{"formula": "ScBC", "sg": "Immm", "xc": "r2SCAN meta-GGA", "states at the Fermi level per eV per atom of its element (Sc 3d)": 0.21, "states at the Fermi level per eV per atom of its element (B 2p)": 0.035, "states at the Fermi level per eV per atom of its element (C 2p)": 0.054}
{"formula": "Fe1 Ir9 Mn2", "sg": "P4/mmm", "xc": "r2SCAN meta-GGA", "states at the Fermi level per eV per atom of its element (Mn 3d)": 0.53, "states at the Fermi level per eV per atom of its element (Fe 3d)": 0.40, "states at the Fermi level per eV per atom of its element (Ir 5d)": 0.87}
{"formula": "BaAu2Sn2", "sg": "I4/mmm", "xc": "r2SCAN meta-GGA", "states at the Fermi level per eV per atom of its element (Ba 5d)": 0.46, "states at the Fermi level per eV per atom of its element (Au 5d)": 0.094, "states at the Fermi level per eV per atom of its element (Sn 5s)": 0.048, "states at the Fermi level per eV per atom of its element (Sn 5p)": 0.44}
{"formula": "Ni2 O6 Sb1 Zn1", "sg": "R3", "xc": "r2SCAN+U", "states at the Fermi level per eV per atom of its element (Zn 3d)": 0.002, "states at the Fermi level per eV per atom of its element (Ni 3d)": 0.049, "states at the Fermi level per eV per atom of its element (Sb 5s)": 0.00, "states at the Fermi level per eV per atom of its element (Sb 5p)": 0.002, "states at the Fermi level per eV per atom of its element (O 2p)": 0.033}